compound  system  functional  remark  work function [eV]
HfNbS<sub>4</sub>  2D form, under an in-plane biaxial strain of +1%  DFT (LDA)  -  5.60
Zr2VWS8  two-dimensional structure  DFT-PBEsol  not the ground state  5.53
HfSnS<sub>2</sub>Te<sub>2</sub>  2D form, +3% in-plane uniaxial strain perpendicular to the shortest lattice vector  DFT-PBE  doubtful  5.32
Pt<sub>3</sub>Se<sub>4</sub>Te<sub>2</sub>  2D form  rev-vdW-DF2  doubtful  5.01
MnPTe<sub>3</sub>  2D form, under an in-plane biaxial strain of +3%  DFT (LDA)  -  4.74
ZrSnSSe<sub>3</sub>  2D form, ε<sub>xx</sub> = +3.6%, other strain components zero, x ∥ shortest lattice vector  DFT-PBEsol  doubtful  6.16
TiSnSe<sub>4</sub>  2D form  DFT-PBEsol  -  5.70
C  2D form, under an in-plane biaxial strain of +3%  DFT (LDA)  doubtful  4.73
ordered FeS<sub>0.5</sub>Te<sub>0.5</sub>  2D form, +2.4% in-plane uniaxial strain perpendicular to the shortest lattice vector  DFT-PBEsol  doubtful  4.36
VSnS<sub>4</sub>  2D form, under an in-plane biaxial strain of +1%  DFT-PBEsol  -  5.99
NiSe  2D form, under an in-plane biaxial strain of +2%  revPBE  -  4.54
Mo2NbS5Se  sheet  DFT-PBEsol  doubtful  5.74
TaSnS<sub>3</sub>Se  2D form, under an in-plane biaxial strain of +2%  DFT-PBEsol  doubtful  5.43
TiMoTe<sub>4</sub>  2D form, ε<sub>xx</sub> = +2%, other strain components zero, x ∥ shortest lattice vector  rev-vdW-DF2  doubtful  5.10
HfSnSe<sub>4</sub>  2D form  DFT (r2SCAN)  -  6.04
HfZrTiSe<sub>6</sub>  2D form, under an in-plane biaxial strain of -1.2%  DFT-PBE  doubtful  5.27
Zn<sub>2</sub>In<sub>2</sub>S<sub>5</sub>  2D form, under an in-plane biaxial strain of +3%  DFT (LDA)  doubtful  4.33
TaWSe<sub>4</sub>  2D form  DFT-PBEsol  -  5.38
GeBiGaTe4  2D form, fixed GeBiSbTe4 cell  DFT-PBEsol  doubtful  4.55
VSiCSn  2D form  DFT-PBE  not the ground state; doubtful  4.37
TiSeTe  sheet  DFT (LDA)  -  5.44
VTe2  sheet  DFT (LDA)  -  4.86
AgGaSSe  2D form  DFT-PBE  doubtful  5.61
Ta<sub>3</sub>SnSe<sub>8</sub>  2D form  rSCAN  -  5.03